Calculations on Na3Li3TePo2 (space group Imm2, orthorhombic) with r²SCAN yield a first-shell Na bond distance (max.) of 3.617 angstrom.
Calculations on NaLi2Zr3Rh3Sn3 (space group Imm2, orthorhombic) with HSE yield a first-shell Na bond distance (max.) of 2.848 angstrom.
With HSE, we obtain for Na2AuCoO4 (space group Cm, monoclinic) a first-shell Na bond distance (max.) of 2.621 angstrom.
Calculations on KNaTl2I4 (space group P2/m) (-1.5% uniaxial strain along [100]) with r²SCAN yield a first-shell Na bond distance (max.) of 3.355 angstrom and a mean transverse normal strain of 0.540 %.
Calculations on Na2Pd3O4 (space group Immm, orthorhombic) (uniaxial [001] strain of -2%) with HSE yield a first-shell Na bond distance (max.) of 2.348 angstrom and a mean transverse normal strain of 0.235 %.
Calculations on K2Na2TiTe4 (space group C222, orthorhombic) ((100) plane strained biaxially by -1%) with HSE yield a first-shell Na bond distance (max.) of 3.030 angstrom and an εzz (z normal to the (100) plane) of 0.488 %.
Calculations on NaIn2I3 (space group Immm) (-4.5% biaxial strain in the (010) plane) with r²SCAN yield a first-shell Na bond distance (max.) of 3.471 angstrom and an εzz (z normal to the (010) plane) of 1.331 %.
Calculations on Na2H2ClF3 (space group Pm, monoclinic) ((001) plane strained biaxially by +1.5%) with HSE yield a first-shell Na bond distance (max.) of 2.909 angstrom and an εzz (z normal to the (001) plane) of -0.978 %.